First-principles data

Sr2H3B5O11 in C2, neutral B vacancy (site 1 of 3), 42-atom cell, from the pure elements by r²SCAN+D3(BJ) (remark: doubtful: it includes the strain energy of another functional's geometry) -> ΔEf 11.0 eV